DFT results

According to PBEsol, LaCsSi$_{2}$Te$_{2}$O$_{12}$ in P$\bar{3}$, trigonal has a cell volume per atom of 14.3 Å3/atom.

According to r2SCAN, Al$_{2}$Au$_{6}$Cu in P$\bar{6}$2m, hexagonal has a volumetric mass density of 14.81 g/cm³, a cohesive energy of the solid of 3.71 eV atom⁻¹ and a DOS at E$_{F}$ of 0.193 per eV per atom.

According to r2SCAN+rVV10, the (10$\bar{1}$1) facet of V$_{2}$SnI$_{6}$ in P$\bar{3}$1m, trigonal has a surface formation energy of 0.30 J/m².

At the r2SCAN level, the (10-10) surface of V2W in P-3m1 shows a work function φ of 3.90 eV.